Calculated properties

Q: What does r2SCAN+U give for BaSrFeO4 in Cmcm?
A: The magnetisation is 0.47 T and the spin polarisation at Fermi level is 100 %.

Q: What does r2SCAN+rVV10 give for 6R-TaS2 in R3m?
A: The magnetisation is 0.049 T and the spin polarisation at Fermi level is -33 %.

Task: estimate the DFT-r2SCAN result for Ba3NpF10 in Cmcm.
Answer: magnetisation 0.15 T

Q: What does DFT-r2SCAN give for pyrochlore Y2Ir2O7?
A: The magnetisation is 0.18 T and the spin polarisation at Fermi level is -88 %.